Ti₃GeTe₈ (P2)
functional: optB86b-vdW
remark: doubtful: it includes the strain energy of another functional's geometry
energy of mixing from GeTe2 and TiTe2 in the Pbcn structure: 21.91 meV/atom

TiGe3Te8 (P2)
functional: PBEsol
remark: doubtful: the cell and its end members may not have kept one structure
energy of mixing from GeTe2 and TiTe2 in the Pbcn structure: 19.91 meV/atom